HISS run on HfSeTe(100) (F-43m), 9.7 Å thick layer finished: calculated lowest direct band-gap energy E_dir = 0.591 eV
r²SCAN run on ThCsS2F(100) (P2_1/m), 7.9 Å thick layer finished: calculated lowest direct band-gap energy E_dir = 3.554 eV
HSE12 run on CaLa2Ru (C2/m), (100) surface, 6.3 Å film (remark: doubtful) finished: calculated lowest direct band-gap energy E_dir = 0.439 eV
HSE run on PoGa2Se4 (I4/m), (100) surface, 11.3 Å film finished: calculated lowest direct band-gap energy E_dir = 2.088 eV